Calculated properties

oxygen-vacancy–nitrogen complex near the interface of an amorphous Al2O3 film on amorphous InGa3Zn2O8, a-Al2O3 side of interface 1, d = 1.2 Å; HISS (remark: one site in one model; includes a wider rearrangement of the stack; the same calculation in HSE06 missed its lab check); transition level above valence band of amorphous InGa3Zn2O8 (+3/+2) 1.75 eV
O vacancy decorated with 2 H atoms near the amorphous HfO2/amorphous InGa3Zn2O8 interface, a-InGa3Zn2O8 side of interface 1, d = 1.4 Å; TASK (remark: one site in one model; one charge is only metastable; the passivant doesn't stay bonded at the defect; includes a wider rearrangement of the stack; the same calculation in HSE06 missed its lab check); transition level above valence band of amorphous InGa3Zn2O8 (+4/+3) 5.09 eV; transition level above valence band of amorphous InGa3Zn2O8 (+2/+1) 5.69 eV; transition level above valence band of amorphous InGa3Zn2O8 (+2/0) 3.82 eV